First-principles data

[HSE06] La on Ti's site in a stack of monoclinic HfO2(010) between TiN(001) electrodes, distance to the outermost electrode plane 1.0 Å, interface 1, neighbours: 5 N, 1 O, sheet density 9.4×10¹³ cm⁻² (remark: one site in one model; includes a wider rearrangement of the stack; only its sign was checked against measurements): electron Schottky barrier shift (positive if the effective work function rises) = -0.14 eV
[optB88-vdW//rev-vdW-DF2] elementary step RhF6* + AlCl2* → RhF5* + AlCl2F* on Al/Rh-terminated RhAl(110) (remark: the same calculation in rev-vdW-DF2 missed its lab check; only an estimate, as no saddle converged; the top lies below the separated reactants or products): activation energy relative to the separately adsorbed reactants = -1.38 eV